formula & space group & case & method & remark & result \\
\hline
the reaction Ru(acac)2(CO)2* → Ru(acac)(CO)2* + acac* on Ru(10-15) precovered with 5.9 Si per nm² & - & 1.69 nm² cell, acac: acetylacetonate & optB88-vdW//rev-vdW-DF2 & the same calculation in rev-vdW-DF2 missed its lab check on clean surfaces' barriers; the clean surface was searched harder than the layer; DFT didn't follow the whole path; the clean surface's value is doubtful; it binds differently on the clean surface & change in transition-state energy from the clean surface, with both energies relative to the gas 2.11 eV \\
bilayer of MoSiGeN4 (N-Ge-N-Mo-N-Si-N from the bottom) on MoSi2N4 in AbBcBbA CbBaBbC stacking & - & stacking listed bottom to top, anions in uppercase, layers strained to a common in-plane lattice constant & DFT-LDA & not checked against measurements & relative energy with respect to AbBcBbA BaAcAaB stacking 38.41 meV per unit cell; spacing of the atomic planes bounding the van der Waals gap 3.098 Å; electrostatic potential of the top vacuum region relative to the bottom one 545.0 mV; interlayer C-mode frequency (rigid-layer approximation) 7.5 cm^-1; interlayer breathing mode frequency in the rigid-layer approximation 22.9 cm^-1 \\
excess Ni atom in non-crystalline La₂Si₂O₇ & - & q = 0, average of the lowest-energy sites of the cells & r2SCAN+rVV10 on r2SCAN geometries & not checked against measurements; a learned potential made the glass & formation energy in the Ni-rich limit (bulk Ni reference) 1.56 eV; solution energy (atomic Ni reference) -3.28 eV \\
Al₅Y₃O₁₂ garnet & - & Bᵢ defect & r2SCAN meta-GGA & the spin is unsure; a lower state may be missing & number of unpaired electrons in the -1 charge state 0.0; number of unpaired electrons in the -2 charge state 1; number of unpaired electrons in the -3 charge state 0.0 \\
bilayer of ZrSSe (S-Zr-Se from the bottom) in AbC AcB stacking & - & stacking order: bottom → top, anions: uppercase & HSE06-D3(BJ) on r2SCAN+rVV10 geometries & not checked against measurements & electrostatic potential of the top vacuum region relative to the bottom one -81.6 mV \\
reaction IrCp(CO)2* → IrCp(CO)* + CO* on Ir(211) precovered with 7.7 O per nm² & - & lateral cell area: 1.82 nm² & harmonic transition-state theory on rev-vdW-DF2 & this method missed its lab check on clean surfaces' barriers; an adsorbed state may be short-lived; may be too fast, as any rise to the separated fragments isn't counted & log10(k1/s⁻¹), forward step, T = 200 °C 11.8; log10(k1/s⁻¹), forward step, T = 300 °C 11.8; log10(k1/s⁻¹), forward step, T = 400 °C 11.8 \\
reaction of AlF₃ with CH₃CH₂OH to form Al(CH₃CH₂O)F₂ and HF in the gas phase & - & - & PW6B95-D3(BJ)//ωB97X-D3(BJ) & - & enthalpy of reaction at 298 K 39.2 kJ mol⁻¹ \\
transition state of the gas-phase protolysis Pt(CH3)2(cod) + (CH3)3CNH2 → Pt((CH3)3CNH)(CH3)(cod) + CH4 & - & singlet path; cod: 1,5-cyclooctadiene & ωB97X-D3(BJ) & - & Pt-C distance (breaking bond) 2.49 Å; Mayer bond index of the breaking Pt···C bond 0.45; H-N distance (breaking bond) 1.32 Å; Mayer bond index of the breaking H···N bond 0.35; Pt···N separation in the nascent bond 2.21 Å; Mayer bond order of the forming Pt-N bond 0.43 \\
a single Ti adatom on Cu(100) under 1.5% of biaxial compression & - & - & r2SCAN+rVV10 & not checked against measurements & lowest hopping diffusion barrier 0.361 eV \\
Al₃Ni₂ & P3̄m1, no. 164 & free-standing [101̄0] NW (diameter 0.61 nm), 15-atom Al₉Ni₆ repeat unit & r2SCAN meta-GGA & this method missed its lab check on elements' work functions & work function 4.29 eV \\
a 6-atom Ta cluster on β-Si3N4(10-10) with 4.5 NH2 and 4.5 NH per nm² & - & unreacted with the surface & rev-vdW-DF2 & the same calculation in r2SCAN+rVV10 missed its lab check; rests on an intact structure that is metastable against reacting with the surface; the flat form isn't level & relative energy of the upright or heaped isomer with respect to the flat-lying isomer -4.69 eV \\
clean, OH-free siloxane surface of α-quartz SiO₂(0001) & - & reaction Ta(NMe2)5 → Ta(NMe2)4* + NMe2* (dissociative adsorption), lateral cell size 1.44 nm² & r2SCAN+rVV10 & not checked against measurements; another bond may react more easily; may be largely strain & reaction energy ΔE (separated reactants → product) 2.75 eV \\